Simulation summary

r2SCAN+D3(BJ)-ATM predicts that a phosphorus substitutional on tellurium in a sheet of BiSbSe₂Te (1-in-7 replacement) has an electron work function of 5.76 eV. r2SCAN+rVV10 predicts that a (001)-oriented film of Ni₂Fe₃ (t_film ≈ 13 Å, surface ∥ parent {100}_tet) has an electron work function of 4.42 eV. DFT (PBE) predicts that a (001)-oriented film of ordered Mg₀.₅Zn₀.₅O (about 11 Å thick, with manganese in place of the outermost zinc) has an electron work function of 1.78 eV. In the lab, the (111) surface of Ta (Im-3m) shows a work function of 4 eV (single crystal, (111) face, linear temperature fit extrapolated to 0 K, thermionic emission). DFT-LDA predicts that the α-Ta(1 1 1) surface (film thickness 4.7 Å) has an electron work function of 3.99 eV. DFT (PBE) gives the γ-AlTi(1 1 0) surface in P4/mmm, no. 123 (film thickness 14.0 Å) an electron work function of 4.05 eV. DFT (PBEsol) predicts that the VTaN₂(1 0 0) surface in Imm2, no. 44 (film thickness 7.2 Å) has an electron work function of 3.98 eV. DFT (PBEsol) predicts that the Y₃Si₂I(112̄0) surface in P3̄m1, no. 164 (film thickness 8.3 Å) has an electron work function of 3.49 eV. r2SCAN meta-GGA gives the (11-20) surface of PdNiSi4 in R-3m (3.9 Å film) an electron work function of 4.42 eV. DFT (PBE) predicts that the ε-FeSi(0 0 1) surface (film thickness 8.8 Å) (remark: doubtful) has an electron work function of 4.56 eV. r2SCAN meta-GGA predicts that a sheet of GeIn2Te4 has an electron work function of 5.33 eV. DFT (PBE) predicts that the (100) surface of FeNiB2 in Pmn21 (9.2 Å film) (remark: doubtful) has an electron work function of 5.08 eV. DFT (PBE) gives the Pt2Mo-type Ni₂V(1 1 0) surface in Immm, no. 71 (film thickness 10.3 Å) an electron work function of 4.85 eV.